Computed values

With PBE+U, we obtain for Cs6MnFeO5 (Cm) an a-axis length of 7.589 Å, a b-axis lattice constant of 12.65 Å, a cell parameter along the c axis of 7.501 Å and a conventional unit cell angle β of 95.30 degrees.
Calculations on BaGa2ZrO6 (R32) with GGA-PBEsol yield an a-axis length of 5.480 Å, a cell parameter along the c axis of 13.37 Å, a calculated density of 6.650 g/cc and an average nearest-neighbor distance ⟨dNN⟩ of 2.030 Å.
Calculations on TiNbO4 (Cmmm) with GGA-PBE yield an a-axis length of 6.683 Å, a b-axis lattice constant of 6.822 Å, a cell parameter along the c axis of 2.987 Å, a calculated density of 4.994 g/cc, an average nearest-neighbor distance ⟨dNN⟩ of 2.005 Å and a distance from oxygen to the closest atom in its first coordination shell of 1.990 Å.
With r²SCAN, we obtain for SnSi3CGe3 (R3m) an a-axis length of 7.580 Å, a cell parameter along the c axis of 9.442 Å, a calculated density of 4.590 g/cc and an average nearest-neighbor distance ⟨dNN⟩ of 2.189 Å.